At the GGA-PBEsol level, Sr4CuAg3Zn2 [Cm] shows a volume of 25 Å³ per atom.